First-principles data

wurtzite Al₀.₇₅Sc₀.₂₅N:Hf with 12.5% cation-site substitution and 4.17% of cation sites vacant for charge compensation, stress-free, Al₂₈Sc₁₂Hf₆N₄₈ SQS supercell, one configuration by GGA-PBEsol (remark: the same calculation in r2SCAN+rVV10 missed its lab check) => ordinary component of the high-frequency dielectric tensor, E ⊥ c 5.67, electronic dielectric constant along [0001] 6.08
low-density amorphous structure of InGaZnO₄ at 5.53 grams per cubic centimetre, Ga atom (with a share of the trapped electrons; neighbours O at 1.87, 1.87 and 1.88 Å; nearest metal In at 2.60 Å; 3.42 Å from the defect) at interstitial H (charge -1; as a hydroxyl; nearest metals Zn at 2.3 Å, In at 2.6 Å, Zn at 2.9 Å, In at 2.9 Å and Ga at 2.9 Å) by HSE06 on r2SCAN geometries (remark: such values missed their lab check; a learned potential made the glass; metals trap two of the electrons, and in HSE06 such forms are almost never as stable as charge +1; the sign means little, as η is near 1) => nuclear quadrupole coupling constant C_Q of ⁷¹Ga -15.5 MHz, EFG asymmetry parameter η 0.90
free-standing (011) slab of polar orthorhombic (Pca21) Hf₀.₅Zr₀.₅O₂ with 8 cation layers, polar axis c, Hf and Zr in alternate planes, at -3% biaxial strain, bare, faces named by its polarization as cut by one-shot HSE06 on r2SCAN+rVV10 orbitals and geometries (remark: not checked against measurements) => ΔE_bulk of the parent crystal at the same strain vs. the strain-free m-phase (P21/c) 141.1 meV per cation
V_O near the a-HfO₂/a-InGaZn₄O₇ interface, at a depth of 2.7 Å in amorphous InGaZn₄O₇ from interface 1, with 1 Ga and 3 Zn nearest neighbors by HISS (remark: one site in one model; a metastable level in HSE06; the glass itself may hold the carrier; the same calculation in HSE06 missed its lab check) => E(+1/0) − E_V, with E_V of amorphous InGaZn₄O₇ 2.77 eV